Calculated properties

Task: estimate the rev-vdW-DF2//r2SCAN+rVV10 result for the reaction Zr* + 4 F* + 4 CH4(g) → Zr(CH3)4(g) + 4 HF(g) at the added Zr atom (originally bonded to 6 F) on β-ZrF4(100) with one added ZrF4 unit (1.54 nm² cell) (remark: r2SCAN+rVV10 missed its lab check on which materials etch).
Answer: overall reaction energy per removed atom 11.16 eV

Q: What does DFT (r2SCAN) give for MgAl2 (I41/amd) (remark: not checked against measurements)?
A: The Sharvin conductance per unit area through the (001) plane is 0.913 ×10¹⁵ S/m², the Sharvin conductance per unit area through the (100) plane is 1.00 ×10¹⁵ S/m², the Sharvin conductance per unit area through the (110) plane is 1.04 ×10¹⁵ S/m², the Sharvin conductance per unit area through the (101) plane is 0.997 ×10¹⁵ S/m², the Sharvin conductance per unit area through the (111) plane is 1.03 ×10¹⁵ S/m² and the mean ballistic G/A, averaged over all planes is 0.986 ×10¹⁵ S/m².

Q: What does scalar-relativistic MP2 give for a pair of neutral Sc and Ta atoms in vacuum (pair energy minus the sum of the isolated-atom energies, lowest state found) (remark: not checked against measurements)?
A: The energy relative to the separated atoms at R = 0.4 Å is 3952.3 eV, the energy relative to the separated atoms at R = 0.45 Å is 2752.2 eV, the energy relative to the separated atoms at R = 0.5 Å is 1964.7 eV, the energy relative to the separated atoms at R = 0.6 Å is 1072.7 eV, the energy relative to the separated atoms at R = 0.7 Å is 617.2 eV and the energy relative to the separated atoms at R = 0.8 Å is 360.9 eV.

Q: What does scalar-relativistic LDA give for a pair of neutral Mn and Ta atoms in vacuum (energies in the center-of-mass system, classical scattering by the repulsive branch of the lowest state identified) (remark: not checked against measurements)?
A: The momentum-transfer cross section at 100 eV is 3.72 Å², the momentum-transfer cross section at 300 eV is 2.52 Å², the momentum-transfer cross section at 1000 eV is 1.50 Å² and the momentum-transfer cross section at 3000 eV is 0.830 Å².

Task: estimate the PBE0-D3(BJ) result for gaseous [La(NHtBu)3]2.
Answer: permanent dipole moment 1.18 D, HOMO level -5.47 eV, calculated HOMO-LUMO separation 4.88 eV, E_ZPVE 2152.3 kJ mol⁻¹, standard molar entropy at 298 K 1122 J/(mol K) and wavenumber of the strongest IR-active mode in the harmonic approximation 3120 cm-1

Task: estimate the optB88-vdW//rev-vdW-DF2 result for the loss of one O atom from adsorbed OBO to the Rh(211) surface, leaving BO* and O* (remark: not checked against measurements).
Answer: energy of reaction with all species adsorbed separately 0.34 eV

Task: estimate the r2SCAN-D4/SMD//B3LYP-D4 result for HF-induced splitting of Sn(OH)₃-OSn(OH)₃ (SnO₂ model cluster) at its Sn–O bond under aqueous conditions (with 3 extra explicit water molecules and 1 M etchant, route where the new group first attaches to the metal) (remark: this method missed its lab check; the metal has fewer neighbors than in many solids, so may react far more easily than its film; the metal may hold too few waters; ωB97M-V's barriers on metals are below measured ones; forms with a further bridge, which can be much lower, were left out).
Answer: overall free-energy barrier ΔG‡ (25 °C, largest climb from the reactants or any earlier minimum) 48.4 kJ mol⁻¹ and per-bond log10 TST rate (rate in s⁻¹) for 1 M etchant at T = 25 °C 4.3

Task: estimate the r2SCAN + a Boltzmann size-effect model result for V₂B₃ (Cmcm, No. 63) (J ⟂ [100] within the (001) surface plane, single crystal, Fuchs-Sondheimer-type diffuse surfaces with p = 0) (remark: not checked against measurements; its bulk resistivity comes from a calculation that missed its lab check).
Answer: line resistivity at 295 K (5 nm CD, aspect ratio 1) 42.7 μΩ·cm, line resistivity at 295 K (10 nm CD, aspect ratio 1) 29.6 μΩ·cm and line resistivity at 295 K (20 nm CD, aspect ratio 1) 22.9 μΩ·cm

Q: What does DD-PBE0 + transition-state theory with r2SCAN prefactors give for vacant O site in amorphous In–Ga–Zn oxide (In:Ga:Zn = 5:1:6) (independent structural model 4 with 162 atoms) (remark: a learned potential made the glass; not checked against measurements)?
A: The log10 D (cm²/s) at 100 °C, E_F at the CBM, with trapping in charge state 0 is -19.2, the log10 D (cm²/s) at 200 °C, E_F at the CBM, with trapping in charge state 0 is -15.5, the log10 D (cm²/s) at 300 °C, E_F at the CBM, with trapping in charge state 0 is -13.0 and the log10 D (cm²/s) at 400 °C, E_F at the CBM, with trapping in charge state 0 is -11.3.

Task: estimate the ωB97X-D3(BJ) result for gaseous In(OiPr)2⁺ (singlet, cation of: diisopropoxoindium) (remark: the ion is at best metastable).
Answer: In partial atomic charge (Hirshfeld) 0.94 e and Hirshfeld charge on each isopropoxo ligand 0.03 e

Q: What does LC-ωPBE-D3(BJ)/SMD//B3LYP-D4 give for the aqueous oxidation of the Si-Si bond of SiH(OH)-Si on an edge of a ten-atom cage cut from silicon and capped with H, as on a (100) face (a cluster model of silicon) by peracetic acid (3 additional explicit water molecules, 1 M etchant, stepwise oxidation) (remark: this method missed its lab check; the change with temperature is unreliable; a lower path may exist)?
A: The per-bond log10 TST rate (rate in s⁻¹) for 1 M etchant at T = 80 °C is -3.4.

Task: estimate the CCSD(T)//ωB97X-D3(BJ) result for dissociative electron attachment to gas-phase SnF(NH₂)₃ yielding F⁻ and Sn(NH₂)₃ (remark: not checked against measurements).
Answer: thermodynamic threshold energy at 0 K 1.77 eV

Task: estimate the rev-vdW-DF2 result for SiH₂Cl(ads) on Si-terminated t-MoSi₂(112) (F precoverage = 14.5 nm⁻²) (simulation cell of 1.24 nm² in the surface plane) (remark: the surface itself rearranges; the layer rearranges into a higher form than its reference, and a lower one may exist; the layer has a lower arrangement that the search missed; may include a further rebuilding of the surface).
Answer: net Bader charge of the adsorbate 0.23 e, ΔΦ_ads -0.56 eV and highest-frequency harmonic mode of the adsorbate 2220 cm-1

Task: estimate the PBEsol on HSE06 geometries result for interstitial C in zinc blende SiGe (ordered alloy phase, net charge -1, electron spin 1/2, defect symmetry ≈ Cs).
Answer: net spin magnetization summed over all C sites 0.01 electrons, net spin magnetization summed over all Ge sites 0.62 electrons and net spin magnetization summed over all Si sites 0.36 electrons

Q: What does hybrid DFT (HSE06) give for Hf adsorbed on free-standing monolayer 1T-PtSe₂ (remark: depends on the cell's size; the same atoms are lower as another defect; such values missed their lab check)?
A: The (−/0) acceptor level above the valence band is 1.78 eV, the (−/0) acceptor level below the conduction band is 0.20 eV and the charge-state transition energy E(0/-1) on the absolute vacuum scale is -4.35 eV.

Task: estimate the DFT (r2SCAN) result for an H atom (neighbours In at 1.81 Å (which has 3 O), In at 1.92 Å (5 O); nearest O at 2.71 and 2.78 Å) at an O vacancy holding two H (charge 0; as two H on metals; the missing O was bonded to 2 In and 1 Zn; nearest metals In at 2.0 Å, In at 2.1 Å, Zn at 2.2 Å, Ga at 2.9 Å and Zn at 3.3 Å) in InGaZnO₄ (amorphous, quench rate = 3 K/ps) (remark: such values missed their lab check, which had only other elements; a learned potential made the glass).
Answer: ²H NMR quadrupolar coupling parameter C_Q 0.074 MHz and quadrupolar asymmetry parameter η_Q 0.10

Task: estimate the CCSD(T)//ωB97X-D3(BJ) result for the gas-phase dissociative ionization e⁻ + CFBr → CF + Br⁺ + 2 e⁻.
Answer: thermodynamic threshold energy at 0 K 14.33 eV

Task: estimate the DFT (r2SCAN) result for glide on (110) with slip vector 1/2[11̄0] in PbS (Fm3̄m, No. 225).
Answer: slip vector magnitude 4.225 Å

Q: What does r2SCAN+rVV10 give for a single ruthenium adatom on W(110) whose surface layer is a quarter Pt (remark: the added element's arrangement is assumed)?
A: The nearest-neighbour distance to W at the saddle point for the most facile hop is 2.26 Å, the Δz from the clean surface's topmost atom, at the saddle point of the hop with the lowest activation energy is 1.86 Å, the Bader charge at the transition state of the lowest-barrier hop is -0.23 e and the magnitude of the adatom's Hirshfeld spin moment at the transition state of the lowest-barrier hop is 1.14 μ_B.

Task: estimate the transition-state theory on optB88-vdW//r2SCAN+rVV10 result for the reaction [CH3O3S]* + Mo(CO)6 → [CH3O3S]Mo(CO)5* + CO at a full inhibitor layer of methanesulfonic acid (bound by MeSO3H + OH* → CH3SO3* + H2O; 3.4 per nm²) on amorphous SiO₂ film surface with an areal OH density of 4.1/nm² (1.45 nm² supercell, gas pressure 10 Pa) (remark: not checked against measurements; one patch of a glass that a learned potential made; the slab has a lower form; with estimated vibrations).
Answer: E_a(from adsorbed state, 250 °C) in the Arrhenius rate law 1.49 eV, log10 of the surface reaction rate constant relative to the adsorbed state, k in s⁻¹, T = 250 °C -1.4, common logarithm of the rate coefficient for the reverse process (per second) at 250 °C 7.9, Arrhenius activation energy for desorption of the gaseous product at 250 °C 0.15 eV, log10 k in s⁻¹ for the product desorption step at 250 °C 12.1 and log10 of the reactive sticking probability at 250 °C -11.4

Task: estimate the RPBE + Boltzmann transport with electron-phonon scattering result for Ru₂NbAl (Fm3̄m, No. 225) (remark: the same calculation in r2SCAN missed its lab check on Hall coefficients for a constant mean free path; it has a gap, or nearly one, in some functional, so may be no metal; may not be converged).
Answer: ordinary Hall effect (OHE) coefficient at 295 K (weak field, negative for electrons) -7.00 ×10⁻¹⁰ m³/C and phonon-limited Hall mobility μ_H at 295 K 19 cm² V⁻¹ s⁻¹

Q: What does RPBE//r2SCAN+rVV10 give for the removal of one surface atom as TiCl4(g) on TiN(111), with a full layer of O in the places of the next N, after adsorbing 19.4 Cl per nm² (0.93 nm² cell) (remark: not checked against measurements; a rebuilt layer, which a real surface needn't reach; an upper bound)?
A: The removal energy of the most easily removed site found, with surface species providing any ligands is -0.06 eV.

Q: What does hybrid DFT (HSE06) give for Si,C-codoped wurtzite Al₀.₆₇Sc₀.₃₃N with 2.08% of the cation sites occupied by Si and 2.08% of the anion sites by C (fully relaxed, single Al₃₁Sc₁₆SiCN₄₇ SQS)?
A: The longitudinal sound velocity v_33^D is 8.84 km/s.

Q: What does r2SCAN+rVV10 give for a Si dangling bond (back-bonded to two Ge and one Si) near the HfO₂/SiO₂/Si₀.₇₅Ge₀.₂₅(001) interface with Si₀.₇₅Ge₀.₂₅ strained to Si (0.6 Å into the Si0.75Ge0.25 from interface 4, the lower (001) face of Si0.75Ge0.25 against SiO2, total charge 0, reaction: Si-H + NH3 → Si-NH2 + H2) (remark: one path at one site in one model; the bonds that change differ from those named; an end point may not be fully relaxed; the path dips below its end; not checked against measurements)?
A: The ΔE_rxn is 0.15 eV.

Q: What does DFT (r2SCAN) give for a Ga atom (bonded to 5 O at 1.87 to 2.00 Å) in amorphous Ga-Zn oxide (Ga:Zn = 5:1) (defect-free, quenched sample 1) (remark: such values missed their lab check; a learned potential made the glass)?
A: The ⁷¹Ga QCC (C_Q) is 10.9 MHz and the quadrupolar asymmetry parameter η_Q is 0.37.

Task: estimate the hybrid DFT (HSE06) result for oxygen vacancy in amorphous Ga–Zn–O (Ga:Zn = 1:5) (independent structural model 2 with 150 atoms) (remark: a learned potential made the glass; not checked against measurements).
Answer: percolation barrier for migration, referenced to the deepest site, charge +2 1.71 eV

Q: What does PBE0-D3(BJ) on r2SCAN+rVV10 geometries give for the reaction P-O + HF → P-F + H-O of one molecule with one P-O bond in Si₃₂P₄O₇₄ supercell representing PSG with Si/P = 8 (attack on P bonded to 4 O, cleaving one 1.59 Å bond to O that bridges 2 P at 132°, site chosen for low product energy) (remark: the glass is a bond-switching model; the highest of 2 saddles; the H passes by way of another atom; a higher saddle may lie on the way)?
A: The calculated E_g (Γ point, TS) is 7.01 eV.

Task: estimate the rev-vdW-DF2 result for SiClF* on Si-terminated Mo₃Si(110).
Answer: net Bader charge of the adsorbate -0.26 e, ΔΦ (after minus before adsorption) at one adsorbate per 1.35 nm² 0.26 eV and highest-frequency harmonic mode of the adsorbate 836 cm-1

Task: estimate the ωB97X-D3(BJ) result for gaseous BH2⁺ (singlet, cation of: boron dihydride).
Answer: zero-point energy 0.473 eV

Q: What does ωB97M-V//PBE0-D3(BJ) give for the gas-phase reaction SeH(tBu) → SeH + tBu?
A: The DH_298 (bond dissociation enthalpy) is 245.6 kJ mol⁻¹, the ΔG_r at 298 K and 1 bar is 196 kJ mol⁻¹, the ΔG_r at 500 K and 1 bar is 162 kJ mol⁻¹ and the ΔG_r at 700 K and 1 bar is 129 kJ mol⁻¹.

Task: estimate the transition-state theory on optB88-vdW//r2SCAN+rVV10 result for RuO4 adsorbed on a full inhibitor layer of pivalic acid (bound by tBuCOOH + NH2* → C5H9O2* + NH3; 3.4 per nm²) on amorphous Si3N4 with 4.3 NH2 and 4.3 NH per nm² (1.16 nm² cell, gas at 10 Pa) (remark: not checked against measurements; its electronic state is in doubt; one patch of a glass that a learned potential made; the slab has a lower form; with estimated vibrations).
Answer: log10 of the equilibrium fractional coverage by the intact molecule at 250 °C, ignoring reactions -8.1

Task: estimate the DFT (LDA) result for erbium-doped Hf₀.₅Zr₀.₅O₂ in the polar Pca2_1 phase, Er on 12.5% of cation sites with compensating V_O on 3.12% of O sites (zero external stress, one Hf₁₄Zr₁₄Er₄O₆₂ SQS supercell, one domain, index 1 for the long axis and 3 for the polar axis, pointing along P relative to fluorite) (remark: not checked against measurements).
Answer: e31 0.61 C m⁻², e32 -1.05 C m⁻², e15 0.31 C m⁻² and e24 0.94 C m⁻²